transition-state theory on rev-vdW-DF2//r²SCAN+rVV10 gives the reaction [C4H9S]* + WCl5 → Cl* + [C4H9S]WCl4 at a full inhibitor layer of butanethiol (bound by BuSH → C4H9S* + ½ H2; 5.6 per nm²) on pristine TiN(100) (surface cell area 1.78 nm², p = 10 Pa) (remark: not checked against measurements; from a constrained structure, not a true saddle; in the adsorbed product the ligand only bridges to the surface; other bonds change too; the reference layer relaxed to a lower form; the top is only an upper limit; the top may be a constrained point on the way into the layer; with estimated vibrations) a log10 of the back-reaction rate constant in s⁻¹ at 400 °C of 1.8. transition-state theory on rev-vdW-DF2//r²SCAN+rVV10 gives the reaction [C6H6N]* + MoCl5 → Cl* + [C6H6N]MoCl4* at a full inhibitor layer of aniline (bound by aniline → C6H6N* + ½ H2; 3.3 per nm²) on clean Ru(10-10) surface (surface cell area 0.92 nm², p = 10 Pa) (remark: not checked against measurements; each molecule is taken to wait as the bound ion; its electronic state is in doubt; r2SCAN+rVV10's magnetism here may be an artefact; with estimated vibrations) a log10 of the back-reaction rate constant in s⁻¹ at 400 °C of 9.6. transition-state theory on rev-vdW-DF2//r²SCAN+rVV10 gives the reaction C7H5O2* → C7H5O* + O* at a full inhibitor layer of benzoic acid (bound by PhCOOH → C7H5O2* + ½ H2; 5.4 per nm²) on bare Cu(111) (1.48 nm² cell) (remark: r2SCAN+rVV10 missed its lab check on layers' densities and losses; other bonds change too; the products may lie far above their lowest places; with estimated vibrations) a log10 of the back-reaction rate constant in s⁻¹ at 250 °C of 10.6. transition-state theory on r²SCAN+rVV10 gives the reaction Ru(tmm)(CO)3 → Ru(tmm)(CO)2* + CO (Ru(tmm)(CO)3 = tricarbonyl(trimethylenemethane)ruthenium) on Al2O3 (amorphous, bare surface) (surface cell area 1.11 nm², p = 10 Pa) (remark: this method missed its lab check on sticking probabilities; one patch of a glass that a learned potential made) a log10 of the back-reaction rate constant in s⁻¹ at 250 °C of 12.6 and a decadic logarithm of the reaction probability per incident molecule at 250 °C of -4.4.